surface step cyclo[CH(SiI2)CHCHCHCH]* → cyclo[CH(SiI)CHCHCHCH]* + I* on the Si-terminated C54-TiSi2(111) surface by r2SCAN+rVV10//rev-vdW-DF2 (remark: the same calculation in rev-vdW-DF2 missed its lab check) → intrinsic activation energy of the surface step, from the adsorbed reactant 0.08 eV
Ir(CO)⁻ + SiH3 channel of dissociative attachment to Ir(SiH3)(CO) in the gas phase by r2SCAN-D4//ωB97X-D3(BJ) (remark: not checked against measurements) → thermochemical onset at 0 K 1.57 eV
transition state for the gas-phase protolysis reaction TaF5 + N2H4 → Ta(NH2NH)F4 + HF, S = 0 pathway by ωB97X-D3(BJ) → absolute frequency of the imaginary mode 644 cm-1, Hirshfeld fragment charge (first reactant) -0.30 e
Si-terminated CoSi2(111) surface with one Si atom at 1.5 Å depth replaced by Sb by rev-vdW-DF2 (remark: this method missed its lab check on pure metals; the thin clean slab is slightly more stable with its upper planes slid; metastable, as the impurity lies lower away from the site) → formation energy of substitutional Sb at the Si site relative to SbH3(g) − 3/2 H2(g) and Si(s) 0.21 eV, seg. energy (ref. like site at depth 6.1 Å, negative favors this site) -0.03 eV
wurtzite GaN with Mg on 8.33% of the cation sites and Ti on 8.33% of the cation sites, (0001) film at 0% biaxial strain, one quasi-random Ga40Mg4Ti4N48 cell, single domain by LDA (remark: not checked against measurements) → e33 piezoelectric coefficient 1.05 C/m², e31 piezoelectric coefficient -0.47 C/m², e15 piezoelectric coefficient -0.28 C/m², e31,eff of a substrate-clamped thin film -0.80 C/m²
surface-hydroxylated α-Al2O3(0001) with bridge-bonded OH at an areal density of 15.3 nm⁻², band of the bend of OH bonded to two Al (mixed with the bend of OH bonded to two Al and Hf; the highest in wavenumber of 4 such; one mode per cell) at the reacting site after the step O-H* + Hf(MeCp)2Me(OMe) → O-Hf(MeCp)2(OMe)* + CH4, lateral cell size 1.4 nm² by rev-vdW-DF2 (remark: such values missed their lab check in r2SCAN+rVV10; the product may have lower forms) → harmonic frequency 998 cm-1
bond scission in a free Sc(SiH3)Cl2 molecule to form ScCl2 and SiH3 by ωB97M-V//ωB97X-D3(BJ) (remark: not checked against measurements) → BDE at 0 K 2.35 eV
Nb3Ni2Si (space group Fd-3m), at the r2SCAN equilibrium geometry by HSE06 + Boltzmann transport with a constant mean free path (remark: not checked against measurements) → transverse Lorentz-force magnetoresistance Δρ/ρ (mean over three axes, B × MFP = 100 T nm) 5.3 %, transverse Lorentz-force magnetoresistance Δρ/ρ (mean over three axes, B × MFP = 1000 T nm) 100 %, longitudinal orbital magnetoresistance Δρ/ρ at Bℓ = 100 T nm, averaged over three axes 3.4 %, longitudinal orbital magnetoresistance Δρ/ρ at Bℓ = 1000 T nm, averaged over three axes 41 %
beta-Si3N4, Zn(Si) center, q = -2, defect density 1×10²⁰ cm⁻³, without phonon-carrier scattering, orientational average by PBEsol (partly with r2SCAN force constants) + T-matrix and Boltzmann transport (remark: the same calculation in r2SCAN missed its lab check on dopants that give free carriers; the defect's scattering is probably a little low; may not be converged in the phonon mesh; this method makes the pure crystal's conductivity far too high) → LTC at 300 K with a 20 nm boundary MFP 15.4 W/(m K), LTC at 300 K with a 100 nm boundary MFP 26.6 W/(m K), LTC at 300 K with a 1000 nm boundary MFP 42.3 W/(m K)
Si in place of one W atom 3.1 Å below the Si-terminated tetragonal WSi2(112) surface, Si relaxes off the site by BEEF-vdW on rescaled rev-vdW-DF2 geometries (remark: the same calculation in rev-vdW-DF2 missed its lab check on pure metals; a host atom moved far off its site) → substitution energy E_sub (Si on the W site, elemental solid reference states) 3.05 eV, seg. energy (ref. like site at depth 5.1 Å, negative favors this site) -0.57 eV
am-SiO2 with a surface OH concentration of 4.1 per nm², N atom (in C2H6NSn; bonded to 2 C and Sn) of the adsorbed product of the step O-H* + (O)2Sn(NMe2)2* → (O)3Sn(NMe2)* + HNMe2 (earlier: Sn(NMe2)4 binds at O-H and loses NMe2 as HNMe2, then the grafted group loses NMe2 as HNMe2 to another O-H), adsorption density 0.69 nm⁻² by r2SCAN on r2SCAN+rVV10 geometries (remark: one small patch, and a learned potential made the glass; the surface is metastable, as it has a lower form; the product may have lower forms) → ground-state Bader charge of N -1.25 e, Bader charge of N with the core hole (hole charge included) -1.17 e, extra electrons in the adsorbate's Bader volumes with the core hole relative to the ground state (overestimate of charge transfer) 0.28
amorphous 4:2:3 indium-gallium-zinc oxide, O atom (bonded to 2 In and 2 Zn; to 3 In without the defect; 2.44 Å from the defect) at an O vacancy holding two H (charge 0; as two H on metals; the missing O was bonded to 4 In; nearest metals In at 2.1 Å, In at 2.2 Å, In at 2.6 Å, In at 2.6 Å and In at 3.3 Å) by LAK on r2SCAN geometries (remark: such values missed their lab check; a learned potential made the glass) → oxygen-17 quadrupolar coupling C_Q 2.03 MHz
gas-phase electron-impact dissociative ionization SOF3 + e⁻ → F⁺ + SOF2 + 2e⁻ by r2SCAN-D4//ωB97X-D3(BJ) (remark: not checked against measurements) → thermochemical onset at 0 K 18.85 eV
amorphous SiBCN with 8% H (modelled as Si28B24N54C8H10), one N2 molecule, at one cell's bottleneck, in a ring of 8 Si, 3 B and 11 N atoms, centred 1.91 Å from the nearest atom of the undisturbed glass, closest contact N to H 2.21 Å by PBE0-D3(BJ) on r2SCAN+rVV10 geometries (remark: not checked against measurements; the glass is a bond-switching model; for the intact gas, which may also react with the glass; counted from a lower form of the glass) → energy barrier for diffusion along the easiest path through the glass (highest point minus lowest-energy site) 1.44 eV
amorphous indium-zinc oxide (1:2 In:Zn), O atom (bonded to 2 In and 1 Zn; 3.61 Å from the defect) at an O vacancy holding one H (charge -1; as H on metal; the missing O was bonded to 4 In; nearest metals In at 1.9 Å, In at 2.2 Å, In at 2.3 Å, In at 2.7 Å and Zn at 2.9 Å) by r2SCAN (remark: such values missed their lab check; a learned potential made the glass; it may ionize in a larger cell; metals trap two of the electrons, and in HSE06 such forms are almost never as stable as charge +1; the sign means little, as η is near 1) → oxygen-17 quadrupolar coupling C_Q 4.65 MHz, EFG asymmetry parameter η 0.96
the gas-phase reaction AlMe2(nBu) → AlHMe2 + C4H8, C4H8: 1-butene by transition-state theory on ωB97M-V//PBE0-D3(BJ) (remark: not checked against measurements) → log10 of the high-pressure-limit unimolecular rate constant k∞ in s⁻¹ at 200 °C -0.6, log10 of the high-pressure-limit unimolecular rate constant k∞ in s⁻¹ at 300 °C 1.9, log10 of the high-pressure-limit unimolecular rate constant k∞ in s⁻¹ at 400 °C 3.6
C (space group Fd-3m), In on C's site at the coherent twin boundary on (111), charge 0, with its carrier, as in a heavily doped crystal by HSE06 on r2SCAN geometries (remark: not checked against measurements) → segregation energy at the site closest to the fault plane (negative = bound) -0.486 eV
dissociation of adsorbed BF into adsorbed B and F on Ir(211) by optB88-vdW//rev-vdW-DF2 (remark: not checked against measurements) → surface reaction energy ΔE, each adsorbate in its own cell 0.99 eV
gaseous SnF4(PMe3), name: tetrafluoro(trimethylphosphine)tin by ωB97X-D3(BJ) → energy of zero-point vibrations 3.365 eV
Ga-O bond-breaking step in the aqueous HF etching of In, Ga, Zn or Sn oxide (e.g. IGZO or ITO, modeled by the Ga(OH)2(H2O)-OIn(OH)2(H2O) cluster), with 3 extra explicit water molecules and 1 M etchant, route where the new group first attaches to the metal by LC-ωPBE-D3(BJ)/SMD//B3LYP-D4 (remark: this method missed its lab check; includes the metal's uptake of water; the metal may hold too few waters; forms with a further bridge, which can be much lower, were left out) → free energy of the pre-reaction complex with respect to the isolated reactants at 25 °C -65.4 kJ/mol, first transition-state free energy referenced to the reactants at infinite separation (gallium–fluorine bond formation, 25 °C) -34.9 kJ/mol, relative Gibbs energy ΔG of the intermediate (bond uncleaved, incoming non-water group bound to the metal, 25 °C, separated reactants as zero) -58.8 kJ/mol, ΔG‡(TS2) with respect to the separated reactants for Ga–O bond scission at 25 °C -33.5 kJ/mol, relative Gibbs energy of the post-reaction complex (25 °C, separated reactants as zero) -46.2 kJ/mol
gaseous MoHF3, name: trifluorohydridomolybdenum by binary-encounter-Bethe (BEB) theory on Hartree-Fock orbitals with an ωB97M-V threshold (remark: not checked against measurements; Hartree-Fock's electronic state may differ from DFT's) → total electron-impact ionization cross section at 70 eV 6.79 Å², total electron-impact ionization cross section at 100 eV 7.22 Å², total electron-impact ionization cross section at 200 eV 6.55 Å², total electron-impact ionization cross section at 500 eV 4.30 Å², total electron-impact ionization cross section at 1000 eV 2.73 Å²
gaseous AlCl(OH2), name: aquachloroaluminium by binary-encounter-Bethe (BEB) theory on Hartree-Fock orbitals with an ωB97M-V threshold (remark: not checked against measurements) → peak electron-impact total ionization cross section (TICS) 9.10 Å², electron ionization (EI) cross-section peak energy 62 eV
single Ru adatom at an A step (square microfacet) of Ru(0001) whose edge carries In in every third site by transition-state theory on RPBE with PBEsol's prefactor (remark: the same calculation in r2SCAN+rVV10 missed its lab check on barriers; the adatom is metastable, as it's lower once it enters or rearranges the surface; the added element's arrangement is assumed) → periphery-diffusion hopping rate per path along the foot of the step at 25 °C 1.8e-11 s⁻¹, periphery-diffusion hopping rate per path along the foot of the step at 100 °C 1e-06 s⁻¹, periphery-diffusion hopping rate per path along the foot of the step at 250 °C 0.26 s⁻¹, periphery-diffusion hopping rate per path along the foot of the step at 400 °C 260 s⁻¹
Sm-doped tetragonal (P42/nmc) HfO2 with Sm on 6.25% of cation sites and compensating vacancies on 1.56% of O sites, stress-free, Hf30Sm2O63 SQS supercell, one configuration by PBEsol (remark: not checked against measurements; the tetragonal cell is distorted, and is tetragonal only on average) → minimum pseudocubic lattice parameter 5.084 angstrom, median of the three pseudocubic lattice parameters 5.095 angstrom, max(apc, bpc, cpc) 5.158 angstrom
vapor-phase conversion of MoCl4 into MoH(CH3O)Cl4 via CH3OH oxidative addition by ωB97X-D3(BJ) → ΔS‡(298 K, 1 bar) relative to separated reactants on the singlet surface -170.3 J/(mol K), zero-point energy correction to the activation enthalpy from separated reactants (singlet pathway) -5.8 kJ/mol
N2O* → NO* + N* on Rh(111) by harmonic transition-state theory on RPBE//rev-vdW-DF2 → log10 of the reverse rate constant in s⁻¹ at 300 °C, per site at unit coverages -5.4, log10 of the reactive sticking probability at 300 °C -8.9
vacant O site in amorphous InGaZnO4 (270 K/ps quench), model 2 (168 atoms/cell) by HISS + transition-state theory with r2SCAN prefactors (remark: a learned potential made the glass; not checked against measurements; corrected for the glass's own relaxation) → log10 D_eff [cm²/s] (T = 100 °C, EF = CBM, trapping at q = 0) -27.8, log10 D_eff [cm²/s] (T = 200 °C, EF = CBM, trapping at q = 0) -21.9, log10 D_eff [cm²/s] (T = 300 °C, EF = CBM, trapping at q = 0) -17.9, log10 D_eff [cm²/s] (T = 400 °C, EF = CBM, trapping at q = 0) -15.0
wurtzite BeO containing 50 at.% magnesium relative to total cations, stress-free, Be24Mg24O48 SQS supercell, one configuration by LDA (remark: the same calculation in HSE06 missed its lab check) → calculated VBM–CBM gap (counting any defect levels) 4.5 eV
gas-phase electron-impact dissociative ionization MoOF + e⁻ → F⁺ + MoO + 2e⁻ by r2SCAN-D4//ωB97X-D3(BJ) (remark: not checked against measurements) → thermochemical onset at 0 K 23.52 eV
gaseous TiMe, name: methyltitanium by ωB97M-V//ωB97X-D3(BJ) → titanium 4s content of the orbital containing the added electron in the relaxed negative ion 71 %, titanium 3d content of the orbital containing the added electron in the relaxed negative ion 6 %, proportion of the added electron's orbital lying outside the occupied shells of the free atoms at the optimized anion geometry 19 %, excess-electron orbital RMS radius (optimised anion) 2.8 angstrom
gas-phase DEA reaction Ti(O)H2 + e⁻ → TiH2⁻ + O by CCSD(T)//ωB97X-D3(BJ) (remark: not checked against measurements; some of this molecule's thresholds have a large triples correction; a ground state's spin is unsure) → thermochemical onset at 0 K 6.71 eV
LiF(100), reaction Li(CO)* + F* → Li vacancy + LiF(CO)(g) at a top Li atom (originally bonded to 5 F), lateral cell area of 1.18 nm² by ωB97M-V//r2SCAN+rVV10 (remark: not checked against measurements) → etch product desorption energy 3.94 eV